Calculated properties

| crystal | space group | case | method | remark | result | observed |
|---|---|---|---|---|---|---|
| perovskite MnVO3 | Pnma | - | r2SCAN | - | density 5.21 g/cm³; energy above competing phases 53 meV/atom; cohesive energy 5.64 eV/atom; states at Fermi level 0.26 per eV per atom | - |
| CaMg2 | Fd-3m | - | r2SCAN | - | formation energy -0.13 eV per atom | CaMg2 (P63/mmc): formation enthalpy -0.136 eV/atom |
| (10-13)-oriented TiNbB4 surface | P6/mmm | - | PBEsol | - | work function 4.22 eV | - |
| MnPdPt2O6 | R3 | - | r2SCAN+U | - | shear modulus 54 GPa; Young's modulus 147 GPa | - |
| Li4RuH6 | R-3c | - | the Bethe-Salpeter equation (on r2SCAN's bands) | - | binding energy of the lowest singlet exciton by the Bethe-Salpeter equation 0.839 eV; separation of the lowest singlet from the first that isn't dark 622 meV; height of the lowest singlet exciton above the lowest triplet 256.3 meV | - |
| MgAgP | F-43m | temperature: 300 | Boltzmann equation in PET-MAD, on a structure that the potential relaxed and DFT didn't | - | share of the lattice thermal conductivity that is tunnelling between modes at 300 K by the Boltzmann equation in a learned potential 2.69 %; share of the heat-carrying phonons' scattering that is by four-phonon collisions at 300 K by the Boltzmann equation in a learned potential 22.7 %; free path beyond which half of the heat is carried at 300 K by the Boltzmann equation in a learned potential 72.9 nm; lattice thermal conductivity along a at 300 K by the Boltzmann equation in a learned potential 4.37 W/(m K); lattice thermal conductivity along b at 300 K by the Boltzmann equation in a learned potential 4.37 W/(m K); lattice thermal conductivity along c at 300 K by the Boltzmann equation in a learned potential 4.37 W/(m K) | - |
| ZnThF6 | R-3m | - | r2SCAN | - | volume 11.8 Å³ per atom | - |
| Ga4SiO8 | C2/m | - | r2SCAN | - | shear modulus 89 GPa; Young's modulus 231 GPa | - |
| LiTiIrSi | F-43m | temperature: 900, bands: hse06, carriers: holes, doping: 19 | perturbation theory (r2SCAN) | - | electronic permittivity, as AMSET was given it 16.6 | - |
| Ag3SbS4 | Pmn21 | - | r2SCAN | - | net magnetic moment 0.00 μB per atom | - |
| VRuRh5Ir | Immm | - | r2SCAN, from the optical spectrum | - | plasma energy of the free electrons 7.06 eV | - |
| LiNbWO6 | R3 | - | r2SCANh | - | electronic permittivity 3.91; lowest optical vibration at Γ 164 cm⁻¹; highest vibration at Γ, with the longitudinal shift 901 cm⁻¹ | - |
| NaFePO4 (sodium iron phosphate) | P21/c | - | r2SCAN+U | - | shear modulus 14 GPa; Young's modulus 39 GPa | - |
| Nd2NiPdO5 | P2/m | - | r2SCAN | 4f moments left out | net magnetic moment 0.00 μB per atom | - |
| Fe9Ga2Ge3Te8 | P-6m2 | - | r2SCAN | - | volume 22.4 Å³ per atom | - |
| La2MnTiO6 | P21/c | - | r2SCAN+U, at 300 K with vibrations | - | volume at 300 K with vibrations by r2SCAN+U 12.93 Å³ per atom | - |